| Crystal | Space group | System | Method | Remark | Result |
|---|---|---|---|---|---|
| Mg3CdTe4 | P-43m | Nb on Cd's site, an ordered alloy | HSE06 | - | zero phonon line (hole capture at charge 0) 1.85 eV; relaxation energy (hole capture at charge 0) 0.29 eV; mean phonon energy (hole capture at charge 0) 24 meV; lower bound on the Huang Rhys factor (hole capture at charge 0) 12.0; classical barrier to nonradiative capture (hole capture at charge 0) 2.07 eV; emission peak if radiative (hole capture at charge 0) 1.56 eV |
| ordered Ga₀.₂₅Al₀.₇₅P | P-43m, cubic | rhodium incorporated on the gallium sublattice, an ordered alloy | HSE06 | - | zero phonon line (hole capture at charge -1) 1.18 eV; relaxation energy (hole capture at charge -1) 0.22 eV; mean phonon energy (hole capture at charge -1) 37 meV; lower bound on the Huang Rhys factor (hole capture at charge -1) 6.0; classical barrier to nonradiative capture (hole capture at charge -1) 1.04 eV; emission peak if radiative (hole capture at charge -1) 0.96 eV |
| normal spinel MgAl₂O₄ | - | selenium incorporated on the oxygen sublattice | DD-RSH-CAM | a charge may not be stable | zero phonon line (electron capture at charge +1) 5.84 eV; relaxation energy (electron capture at charge +1) 1.30 eV; mean phonon energy (electron capture at charge +1) 76 meV; lower bound on the Huang Rhys factor (electron capture at charge +1) 17.2; classical barrier to nonradiative capture (electron capture at charge +1) 3.97 eV; emission peak if radiative (electron capture at charge +1) 4.54 eV |
| ordered In₀.₁₂₅Al₀.₈₇₅N | Cm, monoclinic | niobium incorporated on the aluminum sublattice, an ordered alloy, on the 4b site with 4 N neighbours at a mean 1.90 Å | HSE06 | - | zero phonon line (hole capture at charge +1) 2.56 eV; relaxation energy (hole capture at charge +1) 0.76 eV; mean phonon energy (hole capture at charge +1) 87 meV; lower bound on the Huang Rhys factor (hole capture at charge +1) 8.8; classical barrier to nonradiative capture (hole capture at charge +1) 1.06 eV; emission peak if radiative (hole capture at charge +1) 1.80 eV |
| rhombohedral LaAlO3 | R-3c | interstitial Ni | r2SCAN with HSE06 band edges | a lower state may be missing | zero phonon line (electron capture at charge +2) 2.76 eV; relaxation energy (electron capture at charge +2) 1.18 eV; mean phonon energy (electron capture at charge +2) 77 meV; lower bound on the Huang Rhys factor (electron capture at charge +2) 15.3; classical barrier to nonradiative capture (electron capture at charge +2) 0.52 eV; emission width at 300 K (electron capture at charge +2) 0.75 eV |
| zinc-blende GaP | - | cerium incorporated on the gallium sublattice | HSE06 | not checked against measurements | zero phonon line (electron capture at charge +1) 1.97 eV; relaxation energy (electron capture at charge +1) 0.40 eV; mean phonon energy (electron capture at charge +1) 23 meV; classical barrier to nonradiative capture (electron capture at charge +1) 1.55 eV; emission peak if radiative (electron capture at charge +1) 1.57 eV; emission width at 300 K (electron capture at charge +1) 0.35 eV |
| ordered Hf₀.₅Zr₀.₅O₂ | P2₁, monoclinic | rhodium incorporated on the zirconium sublattice, an ordered alloy | r2SCAN with HSE06 band edges | - | zero phonon line (hole capture at charge -2) 3.60 eV; relaxation energy (hole capture at charge -2) 1.30 eV; mean phonon energy (hole capture at charge -2) 48 meV; lower bound on the Huang Rhys factor (hole capture at charge -2) 26.9; classical barrier to nonradiative capture (hole capture at charge -2) 1.02 eV; emission width at 300 K (hole capture at charge -2) 0.69 eV |
| GeSi3 | P-4m2 | Ce on Si's site, an ordered alloy, on the 2g site with 2 Si + 2 Ge neighbours at a mean 2.38 Å | HSE06 | a charge may not be stable; this method missed its lab check on levels | zero phonon line (electron capture at charge +1) 0.48 eV |